Computed values

When a regular C-C bond with added 2 H near the interface of SiO2 on the polar faces of 4H-SiC (model 4) (1.1 Å into the 4H-SiC from interface 1, the Si face, (0001), of 4H-SiC against SiO2) is calculated with HSE06 (remark: one site in one model), the Hirshfeld spin on the main spin-bearing atom, C, q = -1 is 0.53 μ_B.